DFT results

Crystal & Space group & Method & Maximum phonon frequency [cm⁻¹] & Highest long-wavelength LO phonon frequency ω_LO [cm⁻¹] & ⟨ω_ph⟩ [cm⁻¹] & Debye temperature θ_D from the average phonon frequency [K] & Widest gap in the phonon density of states [cm⁻¹] & Zero-point energy correction [meV/atom] \\
\hline
triclinic NiCo5O12 & P-1, no. 2 & r2SCAN+U+rVV10 & 710 & 710 & 460 & 882 & 0 & 85.5 \\